First-principles data

CuAl4Si (R-3m) was studied in PET-OMAD-S (machine-learned potential), where its incompressibility equals 88 GPa. Within MACE-MPA-0 (machine-learned potential), monoclinic MgGeSbAsO8 (Cm, monoclinic) is found to have an incompressibility of 70 GPa.